With r²SCAN, we obtain for ScAuIn (P6$_{3}$/mmc, No. 194) a resistivity times mean free path along worst axis of 16.2 ×10⁻¹⁶ Ω m².